crystal  theory  refractive index  double refraction  lab value
orthorhombic LiInSe2  r²SCAN, of the electrons alone, at long wavelengths  2.296  0.046  refractive index = 2.4758 (single crystal, at 600 nm, greatest principal value, as-grown crystal, n_Z)